Simulation summary

BiVSe2Te2 (P2/m) by LDA (remark: doubtful: it includes the strain energy of another functional's geometry) → E_form -0.3 eV per atom